* monoclinic Sn<sub>2</sub>SSe<sub>2</sub>Te (Pm), isolated sheet, layer number N = 1: r2SCAN+D3(BJ) (remark: doubtful) ionisation energy 5.74 eV
* trigonal LuF<sub>3</sub> (10-10) (P-3m1), 6.6 Å thick: HSE06@PBE ionisation energy 11.40 eV